{"formula": "SnFe3Ti2", "sg": "P63/mmc, no. 194", "xc": "r²SCAN", "titanium 3d density of states at the Fermi energy per eV per titanium atom": 0.62, "iron 3d density of states at the Fermi energy per eV per iron atom": 0.30, "tin 5s density of states at the Fermi energy per eV per tin atom": 0.020, "tin 5p density of states at the Fermi energy per eV per tin atom": 0.21}